Simulation summary

compound  space group  theory  result
Hf2Zr7  P-62m, hexagonal  r2SCAN  reflectance (λ = 450 nm) 61 %; reflectance (λ = 550 nm) 60 %; reflectance (λ = 633 nm) 59 %; reflectance (λ = 650 nm) 59 %
Y6PtAg5  Cmmm, orthorhombic  r2SCAN  unscreened Drude plasma energy 4.32 eV; lowest bare plasma energy over all polarisations 4.17 eV; energy of the lowest plasmon mode 11.56 eV; localised surface plasmon Q factor (−ε1/ε2) for 633 nm light 0.63; solar-weighted absorptance of an optically thick sample 38 %; daylight transmittance of a 10 nm film 53 %